Computed values

[r2SCAN] Na2YScS4 in R-3m: energy of formation = -2.07 eV per atom
[r2SCAN] CeTiN2 (cerium titanium nitride) in Pnma, No. 62: energy of formation = -1.79 eV per atom
[r²SCAN+rVV10] CuCrS2 (copper chromium sulfide) in P63mc, No. 186: energy of formation = -0.75 eV per atom
[r2SCAN] KSr2Ta3O9 (potassium strontium tantalum oxide) in P63/mmc, No. 194: energy of formation = -3.03 eV per atom
[r²SCAN+rVV10] HfGe4S6 in P-1, No. 2: energy of formation = -0.64 eV per atom
[r²SCAN+U] Y2Ni2O7 (yttrium nickel oxide) in Fd-3m, No. 227: energy of formation = -2.21 eV per atom
[r2SCAN] ZnIn2SnP4 (zinc indium tin phosphide) in I-42m, No. 121: energy of formation = -0.32 eV per atom
[rev-vdW-DF2] PbBiAsS in R3m: energy of formation = -0.28 eV per atom